Calculated properties

Al₄CoGd₂Ge₂ (I4/mmm, tetragonal), (1 0 1) face, 8.0 Å film by DFT (r2SCAN) -> net magnetic moment μ 1.7 μB per atom
CoNi₃Pt₃ (R3m, rhombohedral), (112̄0) face, 5.3 Å film by GAM -> net magnetic moment μ 0.8 μB per atom
MnHfF6 (R-3) by hybrid DFT (HSE06) (remark: doubtful) -> net magnetic moment μ 0.6 μB per atom
Cl₄Gd₂S (C2/c, monoclinic), (0 0 1) face, 10.3 Å film by hybrid DFT (HSE06) -> net magnetic moment μ 2.0 μB per atom
praseodymium aluminate (R3̄c, rhombohedral) by DFT-PBEsol -> net magnetic moment μ 0.4 μB per atom
CrIrNi, (010) film, about 8 Å thick (on the ordered crystal's own axes), with Mn for the outermost Cr by DFT (LDA) (remark: doubtful) -> net magnetic moment μ 0.3 μB per atom
BaTiNiAs2 (I-4m2), (100) surface, 6.0 Å film by vdW-DF-cx -> net magnetic moment μ 0.2 μB per atom
Co₂Mn (Cmcm, orthorhombic), (0 0 1) face, 9.7 Å film by DFT-PBEsol (remark: doubtful) -> net magnetic moment μ 0.4 μB per atom
Cr₅Fe₃ (Cmmm, orthorhombic), (0 1 0) face, 7.9 Å film by DFT (r2SCAN) (remark: doubtful: the cells may be in different spin or electronic states, so their differences needn't come from the stated change) -> net magnetic moment μ 1.0 μB per atom
FeGe2, (100) film, about 9 Å thick by HISS -> net magnetic moment μ 0.8 μB per atom
AlCCrTa, thin film exposing the (101̄0) face, about 8 Å thick (on the ordered crystal's own axes), with Si for the outermost Al by DFT (r2SCAN) -> net magnetic moment μ 0.4 μB per atom
CrFe₃Sb₄ (P3̄m1, trigonal) by DFT-PBEsol -> net magnetic moment μ 0.6 μB per atom
CrRaS₂, thin film exposing the (001) face, about 9 Å thick (on the ordered crystal's own axes) by DFT-PBEsol -> net magnetic moment μ 1.0 μB per atom
FeGaInSe₄ (I4̄, tetragonal) by hybrid DFT (HSE06) -> net magnetic moment μ 0.6 μB per atom
C₂MnY (P6₃/mmc, hexagonal) by HISS -> net magnetic moment μ 0.8 μB per atom
CoIn₂Sc₃ (P4/mmm, tetragonal), (1 1 0) face, 9.0 Å film by DFT (LDA) -> net magnetic moment μ 0.0 μB per atom